Computed values

At the HSE06 on r²SCAN geometries level, a Ga atom (bonded to 4 O at 1.82 to 1.86 Å) (the lower in coupling of 2 such) in amorphous Ga-Zn-O with Ga:Zn = 2:1 (undefected host, quenched structure no. 1) (remark: such values missed their lab check; a learned potential made the glass) shows a gallium-71 quadrupolar coupling C_Q of -6.3 MHz.